Calculated properties

r2SCAN+U predicts that ScMnAc2O6 (P4/mmm) has a density of states at the Fermi level with spin-orbit coupling of 0.06 per eV per atom.